Task: estimate the DFT (r2SCAN) result for ScRhAu2 (space group P4/mmm).
Answer: field gradient Vzz (Sc) 1.09 ×10²¹ V/m², field gradient's asymmetry (Sc) 0.00, quadrupole coupling size (Sc) 5.79 MHz, highest NQR line (Sc) 1.24 MHz, field gradient Vzz (Rh) -6.73 ×10²¹ V/m² and field gradient's asymmetry (Rh) 0.00

Q: What does DFT (r2SCAN) give for Ba$_{3}$Cu$_{2}$Al$_{7}$ (space group R$\bar{3}$m)?
A: The field gradient Vzz (Cu) is -1.02 ×10²¹ V/m², the field gradient's asymmetry (Cu) is 0.00, the quadrupole coupling size (Cu) is 5.43 MHz and the highest NQR line (Cu) is 2.72 MHz.

Task: estimate the r2SCAN+rVV10 result for C$_{16}$H$_{10}$HgN$_{4}$O$_{2}$ (space group P$\bar{1}$).
Answer: field gradient Vzz (O) -13.2 ×10²¹ V/m², field gradient's asymmetry (O) 0.52, quadrupole coupling size (O) 8.16 MHz and highest NQR line (O) 2.34 MHz

Q: What does DFT (r2SCAN) give for Sr(NH$_{2}$)$_{2}$ (space group P2$_{1}$/c)?
A: The field gradient Vzz (Sr) is -3.47 ×10²¹ V/m², the field gradient's asymmetry (Sr) is 0.09, the quadrupole coupling size (Sr) is 25.6 MHz and the highest NQR line (Sr) is 4.26 MHz.

Q: What does DFT (r2SCAN) give for Hf$_{4}$NiGa (space group I422)?
A: The field gradient Vzz (Hf) is -11.9 ×10²¹ V/m², the field gradient's asymmetry (Hf) is 0.95, the quadrupole coupling size (Hf) is 974 MHz, the highest NQR line (Hf) is 188 MHz, the field gradient Vzz (Ni) is 0.55 ×10²¹ V/m² and the field gradient's asymmetry (Ni) is 0.00.

Task: estimate the DFT (r2SCAN) result for Zr$_{5}$Ga$_{2}$Se$_{2}$ (space group Cmce).
Answer: field gradient Vzz (Ga) 3.34 ×10²¹ V/m², field gradient's asymmetry (Ga) 0.14, quadrupole coupling size (Ga) 13.8 MHz, highest NQR line (Ga) 6.92 MHz, field gradient Vzz (Se) 1.86 ×10²¹ V/m² and field gradient's asymmetry (Se) 0.71

Task: estimate the r2SCAN+rVV10 result for AgHg$_{2}$InS$_{4}$ (space group Cm).
Answer: field gradient Vzz (Ag) 4.93 ×10²¹ V/m², field gradient's asymmetry (Ag) 0.04, field gradient Vzz (In) -8.36 ×10²¹ V/m², field gradient's asymmetry (In) 0.01, quadrupole coupling size (In) 156 MHz and highest NQR line (In) 26.0 MHz

Task: estimate the r2SCAN+rVV10 result for C$_{3}$H$_{8}$Cl$_{5}$N$_{2}$NaO$_{2}$Os (space group P$\bar{1}$).
Answer: field gradient Vzz (Na) 0.69 ×10²¹ V/m², field gradient's asymmetry (Na) 0.32, quadrupole coupling size (Na) 1.73 MHz and highest NQR line (Na) 0.879 MHz

Q: What does DFT (r2SCAN) give for AgGe$_{2}$BO$_{6}$ (space group C2/c)?
A: The field gradient Vzz (Ag) is -12.6 ×10²¹ V/m², the field gradient's asymmetry (Ag) is 0.83, the field gradient Vzz (Ge) is -3.36 ×10²¹ V/m², the field gradient's asymmetry (Ge) is 0.23, the quadrupole coupling size (Ge) is 15.9 MHz and the highest NQR line (Ge) is 2.64 MHz.

Task: estimate the DFT (r2SCAN) result for monoclinic Y4PdPSe2 (space group P2/m).
Answer: field gradient Vzz (P) 0.50 ×10²¹ V/m² and field gradient's asymmetry (P) 0.39

Q: What does DFT (r2SCAN) give for TlZnGaO$_{4}$ (space group R3m)?
A: The field gradient Vzz (Ga) is -7.10 ×10²¹ V/m², the field gradient's asymmetry (Ga) is 0.00, the quadrupole coupling size (Ga) is 29.4 MHz and the highest NQR line (Ga) is 14.7 MHz.

Task: estimate the DFT (r2SCAN) result for Hf3Ti (space group Imm2).
Answer: field gradient Vzz (Ti) 1.91 ×10²¹ V/m², field gradient's asymmetry (Ti) 0.70, quadrupole coupling size (Ti) 11.4 MHz and highest NQR line (Ti) 2.32 MHz